Calculations on a vacancy on an O site near the interface of SiO2 with polar-face 4H-SiC (structure model 3) (depth 1.1 Å from interface 1 into amorphous SiO2, 4H-SiC Si face (0001), site bonded to 2 Si) with hybrid DFT (HSE06) (remark: one site in one model; a metastable level; this method missed its lab check) yield a +1/0 CTL referenced to the VBM of amorphous SiO2 of 3.08 eV and a thermodynamic transition level (+1/0), energy below the conduction band minimum of amorphous SiO2 of 4.39 eV. Calculations on the O interstitial near the SiO2/Si(001) interface (model 2) (5.7 Å inward from interface 2 in amorphous SiO2, bonded to 1 O + 1 Si at q = 0 and to 2 Si at q = -2) with hybrid DFT (HSE06) (remark: one site in one model; a metastable level; this method missed its lab check) yield a -1/-2 CTL referenced to the VBM of amorphous SiO2 of 4.12 eV and a thermodynamic transition level (-1/-2), energy below the conduction band minimum of amorphous SiO2 of 3.36 eV. With hybrid DFT (HSE06), we obtain for a near-interface V_Ga at SiO2/GaN(1-100) (6.2 Å into the GaN from interface 2, site bonded to 4 N) (remark: one site in one model; this method missed its lab check) a -1/-2 CTL referenced to the VBM of amorphous SiO2 of 3.22 eV, a thermodynamic transition level (-1/-2), energy below the conduction band minimum of amorphous SiO2 of 4.26 eV, a -2/-3 CTL relative to the GaN VBM of 2.41 eV, an EC − Et (-2/-3, GaN) of 0.80 eV, a -2/-3 CTL referenced to the VBM of amorphous SiO2 of 3.68 eV and a thermodynamic transition level (-2/-3), energy below the conduction band minimum of amorphous SiO2 of 3.79 eV. With HSE06+D3(BJ), we obtain for a near-interface Mo vacancy in the amorphous SiO2/monolayer MoS2 stack (z = 3.1 Å into the ML MoS2 from interface 2, site with 6 S nearest neighbours) (remark: one site in one model; includes a wider rearrangement of the stack; the carrier is trapped on other atoms nearby; not converged with the cell's size; this method missed its lab check) a 0/-1 CTL referenced to the VBM of amorphous SiO2 of 3.60 eV and a thermodynamic transition level (0/-1), energy below the conduction band minimum of amorphous SiO2 of 3.87 eV. Calculations on C dangling bond back-bonded to three C atoms near the SiO2/diamond(111) interface (0.9 Å into the diamond from interface 1) with hybrid DFT (HSE06) (remark: one site in one model; this method failed its lab check on Si and SiC) yield a 0/-1 CTL referenced to the VBM of amorphous SiO2 of 6.86 eV and a thermodynamic transition level (0/-1), energy below the conduction band minimum of amorphous SiO2 of 0.61 eV. Calculations on Nb on Hf's site near the interface of monoclinic HfO2(001) on amorphous SiO2 (d = 1.0 Å from interface 2 into the monoclinic HfO2 layer, site with 7 O nearest neighbours) with hybrid DFT (HSE06) (remark: one site in one model; this method missed its lab check) yield a 0/-1 CTL referenced to the VBM of amorphous SiO2 of 5.74 eV and a thermodynamic transition level (0/-1), energy below the conduction band minimum of amorphous SiO2 of 1.74 eV.